Q: What does DFT (PBE) give for the CsRhSn4 (001) surface (#140)?
A: The surface energy is 0.21 J/m².

Task: estimate the BEEF-vdW result for LiCuTa2S4 (#166).
Answer: density 6.86 g/cm³